Task: estimate the PBEsol result for K2Mg3SnP4 (space group C222).
Answer: Debye temperature from elastic constants 232.9 K

Task: estimate the MACE-MPA-0 (machine-learned potential) result for LiCaZn4Ga2Al2 (space group C222).
Answer: Debye temperature from elastic constants 288.1 K

Q: What does PET-OMat-S (machine-learned potential) give for TaNb3BC3 (space group Cm)?
A: The Debye temperature from elastic constants is 522.2 K.

Q: What does PBEsol give for Tl2In3Cl2Br3 (space group Cm)?
A: The Debye temperature from elastic constants is 113.7 K.